Computed values

SrCa2TeO6 [P21/c], no spin by r²SCAN -> bulk elastic modulus 108 GPa
KSb$_{2}$F$_{11}$ [P$\bar{1}$, #2] by r²SCAN -> V/N 14.6 Å^3/atom
SbAsTe3 [R3c] by an optimally tuned hybrid (PBE-based) -> optimally tuned α$_{SR}$ 26.0 %, spread Ω of the Wannier function used in the optimal tuning 3.42 Å²
TaLi$_{2}$As$_{2}$ [P$\bar{3}$m1, #164] by r²SCAN -> formation energy -0.59 eV atom⁻¹
GaMnLa$_{2}$O$_{6}$ [C2/m, #12] by r²SCAN+U (remark: the magnetic order is undecided) -> largest atom-resolved magnetic moment 3.32 μ_B, magnetisation μ$_{0M}$ 0.39 T, energy by which FM order is favored over the best competing order 0.0 meV per magnetic atom
CdNH$_{3}$I$_{2}$ [Cm, #8] by optB86b-vdW -> energy per unit area required to peel a layer from the bulk 40.1 meV Å⁻²
PbCrO$_{4}$B [Pnma, #62] by r²SCAN+U -> magnetic moment 0.00 Bohr magnetons per atom
h-BN [P63/mmc] by vdW-DF-cx -> magnetic moment 0.00 Bohr magnetons per atom